{"formula": "HfSSe over HfS2 (Se, Hf and S planes from the bottom up) under AbC AcB-to-AbC BaC sliding", "case": "site order bottom to top, uppercase = anion, coherently strained layers", "xc": "rev-vdW-DF2", "remark": "not checked against measurements", "in-plane lattice constant [Å]": 3.645, "change in the vacuum-to-vacuum electric potential difference, top minus bottom [mV]": -126.6, "switchable out-of-plane polarization P_2D (half the absolute change in dipole per area) [pC/m]": 0.560}
{"formula": "bilayer of GaSe-type Ga2SSe (S-Ga-Ga-Se from the bottom) on SnS2 sliding from AbC AccA to AbC BaaB stacking", "case": "site order bottom to top, uppercase = anion, coherently strained layers", "xc": "DFT-LDA", "remark": "not checked against measurements", "in-plane lattice constant [Å]": 3.620, "change in the vacuum-to-vacuum electric potential difference, top minus bottom [mV]": -72.6, "switchable out-of-plane polarization P_2D (half the absolute change in dipole per area) [pC/m]": 0.322, "energy barrier to sliding out of AbC AccA stacking [meV per unit cell]": 17.79, "sliding energy barrier per unit area out of AbC AccA stacking [meV/Å²]": 1.568, "sliding barrier out of AbC BaaB stacking [meV per unit cell]": 14.25}
{"formula": "AlGaSe2Te in a single α-In2Se3-type layer with bottom-up stacking Se, Al, Te, Ga, Se", "case": "geometry optimized from a polar guess, CN 4 metal at the bottom and CN 6 metal at the top", "xc": "DFT-LDA", "remark": "not checked against measurements; the polar form is unstable; another form is lower than the polar one", "in-plane lattice constant [Å]": 3.785}
{"formula": "MoSSe homobilayer with atomic sequence Se-Mo-S-S-Mo-Se from the bottom, on the sliding pathway from AbA BcB to AbA CaC", "case": "εxx = εyy = +2%, atomic planes listed from the bottom, A/B/C for anions and a/b/c for cations", "xc": "DFT-LDA", "remark": "not checked against measurements", "cell parameter a (kept at the isolated-layer value, including the applied strain) [Å]": 3.245, "change in the vacuum-to-vacuum electric potential difference, top minus bottom [mV]": 215.7, "switchable out-of-plane polarization P_2D (half the absolute change in dipole per area) [pC/m]": 0.955, "energy barrier for interlayer sliding [meV per unit cell]": 22.56, "area-normalized sliding barrier [meV/Å²]": 2.474, "maximum interfacial shear stress between the sliding layers [MPa]": 675}
{"formula": "bilayer of H-WSTe (S-W-Te from the bottom) sliding from AbA BcB to AbA CaC stacking", "case": "stacking notation starts at the bottom, capitals mark anions", "xc": "rev-vdW-DF2", "remark": "not checked against measurements", "lattice const. (fixed to the 1L value) [Å]": 3.346}
{"formula": "In2S3 bilayer of the α-In2Se3 type, fourfold side down over fourfold side up, going from AcBbA BcCaB to AcBbA CaAbC stacking by sliding", "case": "εxx = εyy = +2%, atomic planes listed from the bottom, A/B/C for anions and a/b/c for cations", "xc": "DFT-LDA", "remark": "not checked against measurements; a layer's own planes slip at some shifts, so it may keep its form only by symmetry", "cell parameter a (kept at the isolated-layer value, including the applied strain) [Å]": 3.901, "change in the vacuum-to-vacuum electric potential difference, top minus bottom [mV]": -64.8, "switchable out-of-plane polarization P_2D (half the absolute change in dipole per area) [pC/m]": 0.287, "maximum interfacial shear stress between the sliding layers [MPa]": 428}
{"formula": "4-layer GaSe in the AbbA-BaaB-AbbA-BaaB stacking order", "case": "stacking notation starts at the bottom, capitals mark anions", "xc": "rev-vdW-DF2", "remark": "not checked against measurements", "lattice const. (fixed to the 1L value) [Å]": 3.783, "Δφ (electrostatic potential in vacuum, above minus below) [mV]": 0.0, "out-of-plane polarization P_2D (positive upward) [pC/m]": 0.000}
{"formula": "bilayer of GaSe-type GaInS2 (S-In-Ga-S from the bottom) on ZrS2 sliding from AbC AccA to AbC BaaB stacking", "case": "site order bottom to top, uppercase = anion, coherently strained layers", "xc": "DFT-LDA", "remark": "not checked against measurements", "in-plane lattice constant [Å]": 3.634, "change in the vacuum-to-vacuum electric potential difference, top minus bottom [mV]": -64.5, "switchable out-of-plane polarization P_2D (half the absolute change in dipole per area) [pC/m]": 0.286, "energy barrier to sliding out of AbC AccA stacking [meV per unit cell]": 24.61, "sliding energy barrier per unit area out of AbC AccA stacking [meV/Å²]": 2.152, "sliding barrier out of AbC BaaB stacking [meV per unit cell]": 3.50}
{"formula": "ZrS2-supported SnSSe layer (Se-Sn-S bottom to top) under the AbC AbC → AbC BcA sliding transition", "case": "site order bottom to top, uppercase = anion, coherently strained layers", "xc": "r²SCAN+rVV10", "remark": "not checked against measurements", "in-plane lattice constant [Å]": 3.706, "in-plane strain εxx = εyy of the ZrS2 layer [%]": 0.79, "biaxial strain of the SnSSe (Se-Sn-S from the bottom) layer [%]": -0.81, "size of the electrostatic potential jump across an isolated SnSSe layer strained to this lattice [V]": 0.303, "change in the vacuum-to-vacuum electric potential difference, top minus bottom [mV]": -49.9, "switchable out-of-plane polarization P_2D (half the absolute change in dipole per area) [pC/m]": 0.221}
{"formula": "6-layer stack of BN in Ab Bc Ab Bc Ca Ab stacking", "case": "stacking notation starts at the bottom, capitals mark anions", "xc": "r²SCAN+rVV10", "lattice const. (fixed to the 1L value) [Å]": 2.498, "Δφ (electrostatic potential in vacuum, above minus below) [mV]": 364.8, "out-of-plane polarization P_2D (positive upward) [pC/m]": 3.23}
{"formula": "HfSe2-supported ZrSSe layer (Se-Zr-S bottom to top) under the AbC AbC → AbC BcA sliding transition", "case": "site order bottom to top, uppercase = anion, coherently strained layers", "xc": "rev-vdW-DF2", "remark": "not checked against measurements", "in-plane lattice constant [Å]": 3.723, "change in the vacuum-to-vacuum electric potential difference, top minus bottom [mV]": 25.7, "switchable out-of-plane polarization P_2D (half the absolute change in dipole per area) [pC/m]": 0.114}
{"formula": "bilayer of MoSiGeN4 (N-Si-N-Mo-N-Ge-N from the bottom) on WSi2N4 sliding from AbBcBbA BaAcAaB to AbBcBbA CbBaBbC stacking", "case": "site order bottom to top, uppercase = anion, coherently strained layers", "xc": "DFT-LDA", "remark": "not checked against measurements", "in-plane lattice constant [Å]": 2.905, "change in the vacuum-to-vacuum electric potential difference, top minus bottom [mV]": 0.4, "switchable out-of-plane polarization P_2D (half the absolute change in dipole per area) [pC/m]": 0.002, "sliding barrier (out of AbBcBbA BaAcAaB stacking) [meV per unit cell]": 44.89, "sliding barrier per area (out of AbBcBbA BaAcAaB stacking) [meV/Å²]": 6.142, "sliding barrier (out of AbBcBbA CbBaBbC stacking) [meV per unit cell]": 0.19}